Formula & Symmetry & Case & Method & Remark & Result \\
\hline
LuPd & Cmcm & using the YPd cell parameters & DFT-HSE06 & - & lowest optical-branch frequency at the BZ center (negative for an imaginary mode) 80.40 cm-1 \\
MgCd3SeTe3 & Pmm2 & +1% uniaxial strain along [010] & DFT-PBEsol & - & lowest optical-branch frequency at the BZ center (negative for an imaginary mode) 31.89 cm-1 \\
InAlSn2 & P4/mmm & - & PET-MAD-S 1.6 (machine-learned potential) & - & lowest optical-branch frequency at the BZ center (negative for an imaginary mode) 15.53 cm-1 \\
CaFe$_2$Al$_3$ & P4/mmm & sheared by +1.12% between the [110] and [001] axes & DFT-PBEsol & doubtful: it relaxed to a cell whose proportions differ from the given one's by over 8% & lowest optical-branch frequency at the BZ center (negative for an imaginary mode) 139.9 cm-1 \\
TaTi$_2$CN$_2$ & Cm & - & PET-OMat-S (machine-learned potential) & - & lowest optical-branch frequency at the BZ center (negative for an imaginary mode) 170.7 cm-1 \\
BaCuSn & P-6m2 & - & DFT-HSE06 & - & lowest optical-branch frequency at the BZ center (negative for an imaginary mode) 74.41 cm-1 \\
scheelite-type CaWO$_4$ & - & uniaxial [001] strain of -3% & SevenNet-l3i5 (machine-learned potential) & - & lowest optical-branch frequency at the BZ center (negative for an imaginary mode) 74.08 cm-1 \\
CsLuO$_2$ & R-3m & - & PET-MAD-S 1.6 (machine-learned potential) & - & lowest optical-branch frequency at the BZ center (negative for an imaginary mode) 55.35 cm-1; κ$_l$,avg (300 K) 7.873 W/(m·K); in-plane (⊥ c) lattice thermal conductivity at 300 K 8.457 W/(m·K); c-axis κ$_{lat}$ at 300 K 6.705 W/(m·K); average lattice thermal conductivity of the isotopically pure crystal at 300 K 7.874 W/(m·K) \\